Calculated properties

compound  theory  remark  energy change upon incorporation by exchange with a surface atom [eV]
single Mo adatom on Ru_1ML/Mo(110) (pseudomorphic)  r2SCAN+rVV10  the added element's arrangement is assumed  0.309